{"formula": "RhNiCuGa", "sg": "F-43m", "case": "(110) surface plane, 4.1 Å thick film", "xc": "PBEsol+DMFT", "long-time d-shell moment in the paramagnet (maximum over sites) [Bohr magnetons]": 0.264, "largest instantaneous d-shell magnetic moment [Bohr magnetons]": 1.146, "m*/m_band": 1.480}
{"formula": "filled skutterudite BaFe4Sb12", "xc": "PBEsol+DMFT", "long-time d-shell moment in the paramagnet (maximum over sites) [Bohr magnetons]": 0.527, "largest instantaneous d-shell magnetic moment [Bohr magnetons]": 1.692}
{"formula": "BaCo2F6", "sg": "P-31m", "case": "manganese dopant on a cobalt site, 1-in-6 replacement", "xc": "PBEsol+DMFT", "long-time d-shell moment in the paramagnet (maximum over sites) [Bohr magnetons]": 4.912, "largest instantaneous d-shell magnetic moment [Bohr magnetons]": 4.921}
{"formula": "Pt6Pd2Cu", "sg": "P-6m2", "case": "iridium dopant on a platinum site (next to 3 Pd and 9 Pt), with 16.7% iridium", "xc": "PBEsol+DMFT", "long-time d-shell moment in the paramagnet (maximum over sites) [Bohr magnetons]": 0.085, "largest instantaneous d-shell magnetic moment [Bohr magnetons]": 0.764}
{"formula": "Ni4ZnO5", "sg": "Immm", "xc": "PBEsol+DMFT", "remark": "not the ground state", "long-time d-shell moment in the paramagnet (maximum over sites) [Bohr magnetons]": 1.889, "largest instantaneous d-shell magnetic moment [Bohr magnetons]": 1.916}
{"formula": "ScFe4Si2", "sg": "P4_2/mnm", "xc": "PBEsol+DMFT", "long-time d-shell moment in the paramagnet (maximum over sites) [Bohr magnetons]": 0.642, "largest instantaneous d-shell magnetic moment [Bohr magnetons]": 1.847, "m*/m_band": 1.870}
{"formula": "CsCl-type rhodium aluminide", "xc": "PBEsol+DMFT", "long-time d-shell moment in the paramagnet (maximum over sites) [Bohr magnetons]": 0.044, "largest instantaneous d-shell magnetic moment [Bohr magnetons]": 1.119}
{"formula": "Rb2VSe5", "sg": "C2", "case": "(001) surface plane, 9.8 Å thick film", "xc": "PBEsol+DMFT", "remark": "not the ground state", "long-time d-shell moment in the paramagnet (maximum over sites) [Bohr magnetons]": 0.062, "largest instantaneous d-shell magnetic moment [Bohr magnetons]": 1.732}
{"formula": "Y2MnSi2", "sg": "C2/m", "case": "neutral silicon-on-manganese antisite defect, simulation box of 30 atoms", "xc": "PBEsol+DMFT", "long-time d-shell moment in the paramagnet (maximum over sites) [Bohr magnetons]": 2.394, "largest instantaneous d-shell magnetic moment [Bohr magnetons]": 2.885}
{"formula": "Pd3Cu2Sb", "sg": "P2/m", "xc": "PBEsol+DMFT", "long-time d-shell moment in the paramagnet (maximum over sites) [Bohr magnetons]": 0.016, "largest instantaneous d-shell magnetic moment [Bohr magnetons]": 0.665, "m*/m_band": 1.016}
{"formula": "ferroelectric lithium tantalate", "sg": "R3c", "case": "nickel dopant on a tantalum site, 1-in-8 replacement", "xc": "PBEsol+DMFT", "long-time d-shell moment in the paramagnet (maximum over sites) [Bohr magnetons]": 0.272, "largest instantaneous d-shell magnetic moment [Bohr magnetons]": 1.274}
{"formula": "Zr3PtNi2Zn3", "sg": "P-62m", "xc": "PBEsol+DMFT", "long-time d-shell moment in the paramagnet (maximum over sites) [Bohr magnetons]": 0.048, "largest instantaneous d-shell magnetic moment [Bohr magnetons]": 1.026, "m*/m_band": 1.050}
{"formula": "BaRh3Zn2", "sg": "P6/mmm", "xc": "PBEsol+DMFT", "long-time d-shell moment in the paramagnet (maximum over sites) [Bohr magnetons]": 0.147, "largest instantaneous d-shell magnetic moment [Bohr magnetons]": 1.093, "m*/m_band": 1.293}
{"formula": "Fe3Ga", "sg": "Pm-3n", "xc": "PBEsol+DMFT", "long-time d-shell moment in the paramagnet (maximum over sites) [Bohr magnetons]": 1.501, "largest instantaneous d-shell magnetic moment [Bohr magnetons]": 2.212}
{"formula": "orthorhombic copper germanate", "case": "carbon dopant on a germanium site, 1-in-6 replacement", "xc": "PBEsol+DMFT", "remark": "not the ground state", "long-time d-shell moment in the paramagnet (maximum over sites) [Bohr magnetons]": 0.863, "largest instantaneous d-shell magnetic moment [Bohr magnetons]": 0.941}
{"formula": "Pt3Al", "sg": "I4/mcm", "case": "Ni substituting for Al, 12.5% Ni", "xc": "PBEsol+DMFT", "long-time d-shell moment in the paramagnet (maximum over sites) [Bohr magnetons]": 0.661, "largest instantaneous d-shell magnetic moment [Bohr magnetons]": 1.056}